hydroxyl-terminated α-Al$_{2}$O$_{3}$(0001) with 15.3 bridging OH groups per nm², etch step *Al + *OH + HF(g) + HF(g) → *Al-F + HF(g) + H2O(g) (HF turning OH into H2O, with a second HF as the proton's relay), 1.37 nm² slab cell
functional: RPBE//r2SCAN+rVV10
remark: not checked against measurements; a barrierless path may exist; a better way to the gas may need less; a higher saddle may lie on the way; a lower path may exist; a surface atom is also pulled from its site; the saddle covers only a later part of the step
overall barrier (largest rise from any state to a later one, desorption included): 1.86 eV

outward migration of O at the tetragonal MoSi$_{2}$(110) surface with mixed Mo/Si termination, absorbed O (up to 2.15 Å deep) to adsorbed, each in its lowest-energy site, 1.9 atoms/nm²
functional: r2SCAN+rVV10 on rescaled rev-vdW-DF2 geometries
remark: not checked against measurements; a host atom moved far off its site
overall barrier (without zero-point energy): 0.00 eV

wurtzite ZnO(0001) surface bearing 5.6 bridging OH groups per nm², etch step *Zn + *OH + HI(g) → *Zn-I + H2O(g) (HI turning OH into H2O), A$_{cell}$ = 1.08 nm²
functional: r2SCAN+rVV10
remark: not checked against measurements; a better way to the gas may need less; no saddle was found; the polar slab has an unscreened field
overall barrier (largest rise from any state to a later one, desorption included): 1.16 eV

(10$\bar{1}$4) surface of NiCl$_{2}$, ligand transfer Cl* + Sn(acac)2 → acac* + SnCl(acac), which hands acac to a top Ni atom (originally bonded to 5 Cl), 1.44 nm² slab cell
functional: ωB97M-V//r2SCAN+rVV10
remark: r2SCAN+rVV10 missed its lab check on barriers; a higher saddle may lie on the way; a lower path may exist; crowded by its periodic images; no saddle was found; the barrier may be largely the molecule's release from another site
overall barrier (largest rise from any state to a later one, desorption included): 1.37 eV

amorphous SiO$_{2}$ terminated with free OH groups at 1.4 per nm², etch step (*O)2SiF2 + HF(g) + H2O(g) → (*O)SiF3 + *OH + H2O(g) (HF breaking the Si-O back bond, with H2O as the proton's relay; once the site has reacted with 1 HF), attack on the 1.60 Å bond of the Si with pre-reaction bonds to F (1.58, 1.58 Å) and O (1.59, 1.60 Å), in a cell of 1.45 nm²
functional: HSE06-D3(BJ)//r2SCAN+rVV10 with a ωB97M-V cluster correction
remark: r2SCAN+rVV10 missed its lab check on barriers; a better way to the gas may need less; a higher saddle may lie on the way; one patch of a glass that a learned potential made; one site of one small amorphous model; the saddle covers only a later part of the step; the saddle may be that of another motion; the surface is metastable, as it has a lower form
overall barrier (largest rise from any state to a later one, desorption included): 1.16 eV

β-Si3N4(0001) with 6.0 NH2 and 6.0 NH per nm², reaction N-H* + Mg(EtCp)2 → N-Mg(EtCp)* + EtCpH (first ligand exchange), 1.50 nm² cell
functional: rev-vdW-DF2//r2SCAN+rVV10
remark: r2SCAN+rVV10 missed its lab check on barriers; includes a rearrangement after desorption
overall barrier (largest rise from any state to a later one, desorption included): 1.20 eV

F diffusion away from the bulk at the Si-terminated PtSi(011) surface, with b < a < c, the weakest-bound member of an adsorbed layer of F at 5.1 atoms/nm² (4 per cell), the others staying on the surface, from the most stable site 2.37–4.73 Å beneath the surface to the most stable site in the first 2.37 Å beneath it
functional: rev-vdW-DF2
remark: not checked against measurements
overall barrier (without zero-point energy): 1.24 eV
zero-point correction to the barrier: -0.02 eV
rate prefactor (300 °C): 4.7e+12 s⁻¹

F-terminated m-ZrO$_{2}$($\bar{1}$11) (18.0 F nm⁻²), ligand transfer F* + AlCl3 → Cl* + AlFCl2, which hands Cl to a top Zr atom (originally bonded to 5 F and 3 O), 1.33 nm² slab cell
functional: ωB97M-V//r2SCAN+rVV10
remark: r2SCAN+rVV10 missed its lab check on barriers; a higher saddle may lie on the way; a more strongly bound state lies off this path; the starting site has a lower form; the surface is metastable, as it has a lower form
overall barrier (largest rise from any state to a later one, desorption included): 1.73 eV